Computed values

calcium stannate (CaSnO3) (space group R3c); DFT (PBEsol); wavenumber of the lowest-lying optical phonon at the Brillouin zone centre (negative if imaginary) 173.1 1/cm
SiF4 (space group I-43m), at 6 GPa; r2SCAN+D3(BJ); wavenumber of the lowest-lying optical phonon at the Brillouin zone centre (negative if imaginary) 214.0 1/cm
CdZn2WAs4 (space group I-42m); HSE06 hybrid DFT; wavenumber of the lowest-lying optical phonon at the Brillouin zone centre (negative if imaginary) 45.36 1/cm
Cd3Hg2SeTe4 (space group R3m), (10-10) in-plane biaxial strain of -1.6%; r2SCAN meta-GGA; wavenumber of the lowest-lying optical phonon at the Brillouin zone centre (negative if imaginary) 15.23 1/cm
Ta5Cr (space group P4/mmm); MACE-MPA-0 (machine-learned potential); wavenumber of the lowest-lying optical phonon at the Brillouin zone centre (negative if imaginary) 54.15 1/cm
Rb3AuBr2 (space group I4/mmm); PET-OMat-S (machine-learned potential); wavenumber of the lowest-lying optical phonon at the Brillouin zone centre (negative if imaginary) 19.83 1/cm
Au3VSe4 (space group P-43m), +0.75% biaxial strain in the (110) plane; r2SCAN meta-GGA; wavenumber of the lowest-lying optical phonon at the Brillouin zone centre (negative if imaginary) 25.22 1/cm
Fr2K6Te3Se (space group Fmm2); DFT (PBEsol); wavenumber of the lowest-lying optical phonon at the Brillouin zone centre (negative if imaginary) 26.43 1/cm; orientationally averaged electronic relative permittivity εr,∞ 3.688; orientationally averaged refractive index in the long-wavelength limit 1.920
CrCu2Pd (space group P4/mmm), on the lattice of CrPt2Pd; HSE12; wavenumber of the lowest-lying optical phonon at the Brillouin zone centre (negative if imaginary) 117.5 1/cm
CdHg3S4 (space group R3m), under 0.5 GPa; DFT (PBEsol); wavenumber of the lowest-lying optical phonon at the Brillouin zone centre (negative if imaginary) 21.19 1/cm
CsLaS2 (space group R-3m); SevenNet-0+D3(BJ) (machine-learned potential); wavenumber of the lowest-lying optical phonon at the Brillouin zone centre (negative if imaginary) 53.87 1/cm
Pb2SnSTe2 (space group P3m1), under 6 GPa; DFT (PBEsol); wavenumber of the lowest-lying optical phonon at the Brillouin zone centre (negative if imaginary) 60.78 1/cm